Simulation summary

Crystal	Space group	Method	Result
KLi$_2$AsO$_4$	#121	DFT-r2SCAN	shortest As–O distance 1.70 Å; shortest Li–O distance 2.08 Å; shortest K–O distance 2.57 Å
SrSn$_2$	#227	DFT-r2SCAN	d$_{NN}$(Sn–Sn) 3.18 Å; shortest Sr–Sn distance 3.73 Å
ordered Zr$_{1.5}$Ti$_{0.5}$Rh	#99	DFT-r2SCAN	shortest Ti–Rh distance 2.72 Å; shortest Zr–Rh distance 2.83 Å
Ca2WMoO6	P21/c	r2SCAN+U	shortest W–O distance 1.93 Å; shortest Mo–O distance 2.11 Å; shortest Ca–O distance 2.30 Å